DFT results

formula, symmetry, method, remark, result
hafnium gallium oxide Hf2GaO, P6_3/mmc, AM05, -, calculated band gap 0.00 eV
MgSb4O8, P-1, OFR2, -, electron effective mass 1.14 m_0
rhombohedral BaBiO3, R-3, HSE, -, calculated smallest direct gap 2.096 eV
iridium zinc germanide Ir2ZnGe, Fm-3m, SOGGA, without LO-TO splitting, top zone-centre optical mode 223 cm-1